RuSi (Pm-3m, #221), solute Cr atoms, rich limits from the elemental reference phases or the onset of spontaneous vacancy formation, neglecting secondary compound phases
functional: DFT (r2SCAN)
remark: this method missed its lab check
equilibrium E<sub>a</sub> for Si-vacancy-assisted diffusion from the ground-state site, Ru-rich: 4.31 eV
activation energy for Si-vacancy-mediated diffusion at equilibrium under Si-rich conditions, referenced to the most stable site: 5.12 eV

IrSi (Pnma), dissolved Ag, rich limits set by the pure elements or spontaneous vacancies, ignoring other compounds
functional: optB86b-vdW on r²SCAN geometries
remark: the same calculation in r2SCAN missed its lab check
equilibrium E<sub>a</sub> for Si-vacancy-assisted diffusion from the ground-state site, Ir-rich: 3.52 eV
activation energy for Si-vacancy-mediated diffusion at equilibrium under Si-rich conditions, referenced to the most stable site: 7.41 eV

ZrSi<sub>2</sub> (Cmcm, #63), solute Bi atoms, rich limits from the elemental reference phases or the onset of spontaneous vacancy formation, neglecting secondary compound phases
functional: optB86b-vdW on r²SCAN geometries
remark: the same calculation in r2SCAN missed its lab check
equilibrium E<sub>a</sub> for Si-vacancy-assisted diffusion from the ground-state site, Zr-rich: 0.54 eV
activation energy for Si-vacancy-mediated diffusion at equilibrium under Si-rich conditions, referenced to the most stable site: 1.54 eV